DFT results

hexagonal Laves phase YOs2 was studied in r2SCAN+D3, where its net magnetic moment μ equals 0.0 μB/atom. Within B3LYP, Th2S3 (Pnma) is found to have a net magnetic moment μ of 0.0 μB/atom. Within r2SCAN0, CsMnBr3 (P63/mmc) (remark: in its own antiferromagnetic order) is found to have a net magnetic moment μ of 0.0 μB/atom. Within optB86b-vdW, orthorhombic perovskite NaMnF3 (remark: in its own antiferromagnetic order) is found to have a net magnetic moment μ of 0.0 μB/atom.